ωB97M-V//ωB97X-D3(BJ) predicts that the gas-phase dissociative electron attachment e⁻ + CoCp(CNMe) → CoCp + CNMe⁻ (as loosely held pieces) (CNMe: methyl isocyanide) (remark: not checked against measurements; far from the other functionals) has a thermochemical threshold energy at 0 K of 2.07 eV.
ωB97M-V/SMD//B3LYP-D4 with no outer waters gives the aqueous [Sr(OH)2(H2O)6] complex (distorted square antiprismatic, singlet) an intrinsic atomic orbital charge on Sr of 1.79 e, a mean intrinsic atomic orbital charge per water ligand of -0.03 e, a mean intrinsic atomic orbital charge per hydroxide ligand of -0.81 e and an intrinsic atomic orbital charge on the most positive H of 0.422 e.
r2SCAN+rVV10 gives SiH4 on fluorinated rutile SnO2(110) (4.7 terminal F and 4.7 bridging F per nm²) (coverage 0.78 per nm², intact) (remark: at best metastable, as a reacted form is lower in r2SCAN+rVV10) a deformation energy of the surface of 0.00 eV, a deformation energy of the adsorbate of 0.00 eV, an interaction energy of the deformed adsorbate and surface of -0.22 eV, a nonlocal dispersion term of the adsorption energy of -0.13 eV, a zero-point energy change on adsorption of 0.04 eV and a highest harmonic wavenumber of the adsorbate of 2263 cm-1.
transition-state theory on optB88-vdW//r2SCAN+rVV10 gives the reaction [C6H6N]* + Ru(PhEt)(Et-chd) → [C6H6N]Ru(PhEt)* + Et-chd (Ru(PhEt)(Et-chd) = (1-ethyl-1,4-cyclohexadiene)(ethylbenzene)ruthenium) at a full inhibitor layer of aniline (bound by aniline → C6H6N* + ½ H2; 4.5 per nm²), less one molecule per cell, on clean (100)-oriented TiN surface (1.78 nm² cell, gas at 10 Pa) (remark: not checked against measurements; from a constrained structure, not a true saddle; its electronic state is in doubt; with estimated vibrations) a Arrhenius activation energy of the reaction from the adsorbed state (250 °C) of 2.41 eV and a log10 of the rate constant of the reaction from the adsorbed state in s⁻¹ (250 °C) of -9.3.
detailed balance with unit sticking on optB88-vdW//rev-vdW-DF2 gives (CH3)3CNH2 adsorbed on the Cu(111) surface (remark: the same calculation in rev-vdW-DF2 missed its lab check on binding energies) a log10 of the desorption rate constant in s⁻¹ (200 °C) of 7.2, a log10 of the desorption rate constant in s⁻¹ (300 °C) of 8.8 and a log10 of the desorption rate constant in s⁻¹ (400 °C) of 10.0.
DFT-PBEsol predicts that Sm-substituted polar orthorhombic HfO2 with Sm on 6.25% of cation sites and 1.56% of the O sites vacant to compensate it (stress-free, one quasi-random Hf30Sm2O63 cell, uniform polarization reversal with oxygen crossing the cation planes, through Pbcm) (remark: the same calculation in r2SCAN+rVV10 missed its lab check; real films switch at far lower fields) has an intrinsic coercive field from the path's steepest slope (forward) of 18.3 MV/cm and an intrinsic coercive field from the path's steepest slope (backward) of 18.3 MV/cm.
r2SCAN+rVV10 predicts that OH adsorbed on hydroxylated wurtzite ZnO(10-10), with 3.0 terminal OH, 3.0 bridging OH and 3.0 H2O per nm² (coverage 0.75 per nm², intact) (remark: not checked against measurements; the gap nearly closes, so it's sensitive to the cell and method; at best metastable, as a reacted form is lower in r2SCAN+rVV10) has an adsorption energy (negative if bound) of -0.89 eV.
DFT (r2SCAN) predicts that Ir SIA diffusion along the Σ3(112)[1-10] STGB of CsCl-type IrAl (remark: not checked against measurements) has a segregation energy from the same defect in bulk IrAl (negative if bound) of -2.95 eV.
DFT-PBEsol gives interstitial H in a stack of orthorhombic Hf0.5Zr0.5O2 between TiN(111) electrodes with 5.6 more O per nm² (2.2 Å from the electrode's outer plane at interface 2, 6.3×10¹³ per cm²) (remark: one site in one model; not checked against measurements) a formation energy at the electrode's Fermi level (against H2 molecules) of 0.37 eV.
r2SCAN+SOC + Boltzmann transport with a constant mean free path predicts that L21 MgNi2Sn (r2SCAN structure) (remark: the same calculation in r2SCAN missed its lab check) has an apparent carrier density from the size of the mean Hall coefficient at 295 K of 9.90 ×10²² cm⁻³ and a Hall mobility at 295 K per nm of mean free path of 0.766 cm²/(V s).
PBE0-D4//rev-vdW-DF2 predicts that Ti(C5H5)2Cl2 in the solid state (molecular crystal, space group P-1, 4 formula units per primitive cell, hypothetical packing copied from the Zr analogue) (remark: the same calculation in rev-vdW-DF2 missed its lab check on differences between like compounds; melting and decomposition are ignored; this method overstates metal-organics' vapor pressures, on average over tenfold) has a log10 of the vapor pressure in Pa (25 °C) of -2.3, a log10 of the vapor pressure in Pa (125 °C) of 2.1, a log10 of the vapor pressure in Pa (175 °C) of 3.6, a log10 of the vapor pressure in Pa (225 °C) of 4.8 and a sublimation temperature at a vapor pressure of 1 Torr of 397 K.
r2SCAN on r2SCAN+rVV10 geometries predicts that the reaction Si-H + HF → Si-F + H2 of one molecule with one Si-H bond in amorphous Si36N22C28H54 (SiCN:H, [H] = 39 at.%) (at one 1.5 Å bond picked for a low product, with the attacked Si bonded to 1 H, 2 N and 1 C, and the leaving H to 1 Si) (remark: not checked against measurements; the glass is a bond-switching model) has an energy of the molecule beside the bond before it reacts (relative to the free gas and the empty glass) of -0.30 eV.
HSE06 on r2SCAN+rVV10 geometries predicts that La-substituted polar orthorhombic ZrO2 with La on 6.25% of cation sites and 1.56% of the O sites vacant to compensate it ((111) film at -1% biaxial strain, one quasi-random Zr30La2O63 cell) (remark: not checked against measurements) has a computed band gap (counting any defect levels) of 4.90 eV.
vdW-DF2 predicts that HfCp(NMe2)3 adsorbed on Ru(0001), with a full layer of H in fcc hollows (coverage 0.99 per nm², intact) (remark: not checked against measurements; at best metastable, as a reacted form is lower in r2SCAN+rVV10) has an adsorption energy (negative if bound) of -0.77 eV.
optB88-vdW//rev-vdW-DF2 gives NH2* dissociation to NH* + H* at the (110) surface of tungsten (remark: not checked against measurements) a reaction energy (each species adsorbed separately) of -0.92 eV.
r2SCAN+rVV10 gives a vacuum-separated ZrO2 (001) slab containing 6 cation planes and constructed from the non-centrosymmetric orthorhombic structure (space group Pca2_1) (polar axis c, with 2 H2O taken up on each face and 1 × (H⁺ taken off on the positive face and H⁺ added on the negative face) per 27 Å² cell) (remark: not checked against measurements) a mean bond length of O bound to 3 cations (at the polarization's negative face) of 2.11 Å, a mean Bader charge of O bound to 3 cations (at the polarization's negative face) of -1.32 e, a mean bond length of O bound to 4 cations (at the polarization's negative face) of 2.20 Å, a mean Bader charge of O bound to 4 cations (at the polarization's negative face) of -1.35 e, a mean bond length of OH bound to 1 cation (at the polarization's negative face) of 2.16 Å and a mean Bader charge of OH bound to 1 cation (at the polarization's negative face) of -0.70 e.
optB88-vdW//rev-vdW-DF2 gives CH3CH(CH3)CH3/RhAl(110) with mixed Al/Rh termination (remark: the same calculation in rev-vdW-DF2 missed its lab check) an adsorption energy (negative if bound) of -0.56 eV and a formation energy (against CH4(g) and H2(g)) of 1.34 eV.
PBE0-D3(BJ) gives gaseous Zn(acac)2(NH3) (acac: acetylacetonato) a shortest Zn-O distance (centre to ligand) of 1.973 Å, a longest Zn-O distance (centre to ligand) of 2.062 Å, a Zn-N distance (centre to ligand) of 2.112 Å, an intrinsic atomic orbital charge on the central Zn of 1.52 e and a Bader charge on the central Zn of 1.39 e.
transition-state theory on HSE06-D3(BJ)//r2SCAN+rVV10 gives the reaction Si2H6(g) → Si2H5* + H* (dissociative adsorption) at the two atoms of one dimer (bare Si and bare Si) on clean Si(001)-2×1, with one Ga atom in the nearest like top site that isn't bonded to the site (2.36 nm² cell) (remark: r2SCAN+rVV10 missed its lab check on barriers) a log10 of the rate of crossing the barrier in s⁻¹ (from the gas at 1 Torr, per free site, 600 °C) of 4.1, a log10 of the rate of crossing the barrier in s⁻¹ (from the gas at 1 Torr, per free site, 800 °C) of 3.6, a log10 of the rate of crossing the barrier in s⁻¹ (from the gas at 1 Torr, per free site, 1000 °C) of 3.3, a log10 of the rate constant of crossing the barrier in s⁻¹ (from the adsorbed state, 400 °C) of 10.1, a log10 of the rate constant of crossing the barrier in s⁻¹ (from the adsorbed state, 600 °C) of 10.4 and a log10 of the rate constant of crossing the barrier in s⁻¹ (from the adsorbed state, 800 °C) of 10.5.
r2SCAN-D4//ωB97X-D3(BJ) predicts that the reaction TeCl(NCO)(g) + e⁻ → TeCl(g) + NCO⁺(g) + 2e⁻ (remark: not checked against measurements) has a thermochemical threshold energy at 0 K of 14.12 eV.
DLPNO-CCSD(T)/CBS//B3LYP-D4 plus ωB97M-V/SMD solvation gives cleavage of the Si–C bond in Si(CH3)3-CH3, a molecular model of low-k organosilicate glass, by aqueous HF (3 further explicit waters, etchant at 1 mol/L, direct path with no adduct) (remark: this method missed its lab check; the change with temperature is unreliable) a log10 of the Eyring rate per bond in s⁻¹ (80 °C, 1 mol/L of etchant) of -14.0.
transition-state theory on rev-vdW-DF2//r2SCAN+rVV10 predicts that the reaction RuCpEt(CO)2 → Ru(C5H5)Et(CO)* + CO (RuCpEt(CO)2 = dicarbonyl(cyclopentadienyl)(ethyl)ruthenium) on amorphous Al2O3 surface bearing 7.2 OH groups per nm² (1.11 nm² cell, gas at 10 Pa) (remark: this method missed its lab check on sticking probabilities; includes a surface proton's move; one patch of a glass that a learned potential made; the slab has a lower form; with estimated vibrations) has a log10 of the rate constant of the reaction from the adsorbed state in s⁻¹ (250 °C) of -6.9.
CCSD(T)//ωB97X-D3(BJ) gives the reaction Al(NH2)(g) + e⁻ → Al⁺(g) + NH2⁻(g) + e⁻ (remark: not checked against measurements) a thermochemical threshold energy at 0 K of 9.61 eV.
r2SCAN+rVV10 predicts that SrTiO3 (perovskite, 4 f.u.) with 1 Sc-for-Ti and 1 Nb-for-Ti substitutions (lowest arrangement found, stress-free, space group P1, pseudocubic axes a ≤ b ≤ c) (remark: not checked against measurements; functionals disagree on how polar it is; omits the quantum motion that keeps real SrTiO3 non-polar; includes local shifts around the defects) has a mean polar displacement of Ti along a of 0.058 Å, a mean polar displacement of Ti along b of 0.059 Å and a mean polar displacement of Ti along c of 0.004 Å.